Computed values

formula	symmetry	functional	volume [Å³/atom]
Ti$_{6}$InBi	Pm$\bar{3}$	GGA-PBEsol	18
Hf2TiN3	Immm	LDA	11
BeZn3Te4	R3m	GGA-PBEsol	26
ordered RbSrAs$_{0.5}$Sb$_{0.5}$	P4mm	PBEsol+D3(BJ)	39